First-principles data

In5GaSb5As [P3m1], (0001) biaxial strain, ε = +0.75% by PET-OMAD-S+D3(BJ) (machine-learned potential) => elastic strain energy 1.022 meV/atom, direction-averaged in-plane stress σ_ip (positive for tension) 0.697 GPa